formula  space group  case  theory  result
SrMn2BiO6  I4mm  spins alternating (101) planes  DFT (PBEsol)  density of states within about 0.2 eV of the Fermi energy 0.244 states/eV per atom; spin polarization ratio near the Fermi energy 73.02 %; maximum spin magnetic moment on a single atom 3.283 μ_B; E − EFM (FM-initialized reference) 157.0 meV per Mn atom
β-gallium(III) oxide  -  -  DFT (PBE)  shortest O nearest-neighbour distance 1.860 Å; longest O–neighbour distance in the first coordination sphere 2.111 Å